Computed values

Calculations on Sc2CoPd (P4/mmm) with HSE06 (remark: doubtful; without LO-TO splitting) yield a highest optical phonon frequency at Γ of 285 cm⁻¹.
With r2SCAN, we obtain for Bi$_2$ZrO$_5$ (Cmc2$_1$) (remark: without LO-TO splitting) a highest optical phonon frequency at Γ of 802 cm⁻¹.